First-principles data

| Compound | Space group | Case | Method | Remark | Result | expt. |
|---|---|---|---|---|---|---|
| Zr2C | #164 | - | r2SCAN-L | doubtful | mean magnitude of the group velocity on the Fermi surface 3.004 10⁵ m/s | - |
| Rb3LuBr6 | #148 | - | hybrid DFT (HSE06) | - | calculated band gap 5.54 eV | - |
| Pb3Sn2S3Se2 | #160 | at 1 GPa | DFT (r2SCAN) | - | mean atomic volume 26.4 Å^3/atom | - |
| MgHgZnSe3 | Pmm2 | - | DFT (PBEsol) | - | mean atomic volume 25.7 Å^3/atom | - |
| In4Se3S | R3m | at 2 GPa | DFT (LDA) | without LO-TO splitting | maximum zone-center phonon frequency (no LO-TO splitting) 279 1/cm | - |
| Cu2ZnSiS2Se2 | Fmm2 | -2% biaxial strain in the (001) plane | DFT (PBEsol) | without LO-TO splitting | maximum zone-center phonon frequency (no LO-TO splitting) 466 1/cm | - |
| Ba4GeP | #123 | +5.4% shear strain between [110] and [001] | DFT (r2SCAN) | - | D(E) averaged from about 0.2 eV below to about 0.2 eV above E_F 0.629 states/eV per atom; strain energy per atom 2.653 meV atom⁻¹; shear component of the stress tensor 0.401 GPa | - |
| CdSe | #136 | - | DFT (PBEsol) | - | highest Gamma-point phonon wavenumber of the calculated cell 195.5 1/cm | - |
| WB2 | #59 | - | BEEF-vdW | - | D(E) averaged from about 0.2 eV below to about 0.2 eV above E_F 0.161 states/eV per atom | - |
| SnSi4C5 | Imm2 | - | GFN1-xTB (tight binding) | doubtful | conduction-band effective mass 0.43 m₀ | - |
| ZnO | - | - | DFT (LDA) | - | calculated minimum direct energy gap 0.723 eV | band gap 3.2 eV (wurtzite) |
| Cd6S5Se | #21 | - | DFT (PBEsol) | without LO-TO splitting | maximum zone-center phonon frequency (no LO-TO splitting) 285 1/cm | - |
| CaTlO6I | #149 | - | PBEsol+D3(BJ) | - | direction-averaged optical dielectric constant 3.958; directionally averaged long-wavelength refractive index 1.990 | - |
| Cu2HgTiSSe3 | #8 | - | DFT (r2SCAN) | - | average nearest-neighbor distance at the 4-coordinate Ti site 2.389 Å | - |
| CsRbLi2Se2 | #99 | - | DFT (r2SCAN) | - | E_form -1.39 eV atom⁻¹ | - |
| CaMgAu2Sn | I-4m2 | - | DFT (PBEsol) | - | bulk modulus 71 GPa | - |
| SrCaZn4Bi4 | #12 | - | DFT (PBEsol) | - | D(E) averaged from about 0.4 eV below to about 0.4 eV above E_F 0.100 states/eV per atom; highest Gamma-point phonon wavenumber of the calculated cell 160.9 1/cm; mixing energy relative to CaZn2Bi2 and SrZn2Bi2 in the P-3m1 structure 2.981 meV atom⁻¹ | - |
| cubic LaFeO3 | #221 | - | hybrid DFT (HSE06) | - | total magnetic moment per atom 1.00 μB per atom | LaFeO3 (orthorhombic perovskite, Pnma): saturation moment per atom 0.0088 μB (single crystal, in a saturating field, weak ferromagnetic moment of canted antiferromagnet, bulk) |
| MgCd2S3 | #71 | - | TASK | - | calculated minimum direct energy gap 2.012 eV | - |
| RhCoP | #216 | - | rev-vdW-DF2 | - | D(E) averaged from about 0.2 eV below to about 0.2 eV above E_F 0.437 states/eV per atom; mean magnitude of the group velocity on the Fermi surface 6.115 10⁵ m/s | - |
| FeNbF6 | #225 | - | DFT (r2SCAN) | doubtful: the run may have ended in a false, metastable or unconverged electronic or spin state; without LO-TO splitting | maximum zone-center phonon frequency (no LO-TO splitting) 872 1/cm | - |
| Co3PtN | #221 | - | PET-OMat-S (machine-learned potential) | - | longitudinal wave velocity of the polycrystalline aggregate 5.505 km s⁻¹; aggregate shear-wave velocity V_S 2.985 km s⁻¹; Debye temperature from elastic constants 446.1 K | - |
| rock-salt InN | - | +6.75% shear strain between [110] and [001] | DFT (PBEsol) | - | D(E) averaged from about 0.2 eV below to about 0.2 eV above E_F 0.024 states/eV per atom; strain energy per atom 22.19 meV atom⁻¹; shear component of the stress tensor 8.424 GPa | - |
| TiNiGe | #129 | - | DFT (PBEsol) | doubtful | intrinsic resistivity at 300 K 41.5 μΩ·cm | - |